First-principles data

## Cl-terminated Si(001)-(2×1) under +3.0% in-plane strain, reaction SiCl2(g) + Cl* → SiCl3* (insertion in a surface bond) at a surface Si atom, 2.51 nm² cell
ωB97M-V//r²SCAN+rVV10 results
remark: not checked against measurements
binding energy before reaction (negative if bound): -0.30 eV
ΔE_rxn from the separated reactants to the product: -1.67 eV

## α-cristobalite SiO₂(101) with surface densities of 2.4 × 10^14 cm⁻² OSiMe3 and 2.4 × 10^14 cm⁻² OH, etch step (*O)Si(CH3)3 + FNO(g) → (*O)SiF(CH3)2 + CH3(NO)(g) (FNO replacing CH3), 1.63 nm² cell
RPBE//r²SCAN+rVV10 results
remark: not checked against measurements
initial-state adsorption energy E_ads (negative values indicate binding): 0.04 eV
energy change of reaction, separated reactants to products after desorption: -1.74 eV
overall reaction energy at the most favorable site found, separated reactants to separated products: -2.19 eV

## clean (001) surface of silicon with 2×1 periodicity, reaction AsH2C(CH3)3(g) → AsHC(CH3)3* + H* (dissociative adsorption) at neighbouring atoms of two dimers in one row (bare Ge and bare Ge), 2.36 nm² cell
HSE06-D3(BJ)//r²SCAN+rVV10 results
remark: not checked against measurements
binding energy before reaction (negative if bound): -1.56 eV